| Formula | Symmetry | Method | Remark | ΔEf [eV/atom] |
|---|---|---|---|---|
| CuZnBi | F-43m, No. 216 | HSE06 | - | 0.1 |
| Al3BP3As | Pmm2, No. 25 | WC | doubtful: it includes the strain energy of another functional's geometry | -0.4 |
| In4GeSb2Te | I-42m, No. 121 | PET-MAD-S 1.6+D3(BJ) (machine-learned potential) | - | -0.2 |
| Zr3Rh | Pm-3n | SevenNet-0 (machine-learned potential) | - | -0.3 |
| ordered SrS0.5Se0.5 | R-3m, No. 166 | HSE06 | doubtful: it includes the strain energy of another functional's geometry | -2.3 |
| KO2Cl | C2/c, No. 15 | MACE-MPA-0 (machine-learned potential) | - | -0.9 |
| Sb3Al3N2As4 | P3m1, No. 156 | HSE06 | - | 0.1 |
| ReNbB2 | Amm2, No. 38 | HSE06 | - | -0.6 |
| NaLiAl2Te4 | I-4, No. 82 | r2SCAN | - | -0.8 |
| KRbH2F4 | I422, No. 97 | r2SCAN | - | -2.4 |
| Zr2VSe3Te3 | P3m1, No. 156 | HSE06 | doubtful: it includes the strain energy of another functional's geometry | -1.1 |
| RuRhPt2Al4 | P4mm, No. 99 | r2SCAN | - | -1.0 |